Calculations on ZrNi₄P₂ (P4₂/mnm) (structure optimized with r2SCAN) with PBEsol + Boltzmann transport with a constant relaxation time (remark: the same calculation in r2SCAN missed its lab check on Hall coefficients for a constant mean free path) yield an ordinary R_H at 295 K (H ∥ a, low-field limit, negative if electron-like) of 0.961 ×10⁻¹⁰ m³/C, a low-field ordinary Hall coefficient R_H at 295 K for B ∥ c of 2.52 ×10⁻¹⁰ m³/C and an orientationally averaged weak-field ordinary Hall coefficient at 295 K of 1.48 ×10⁻¹⁰ m³/C.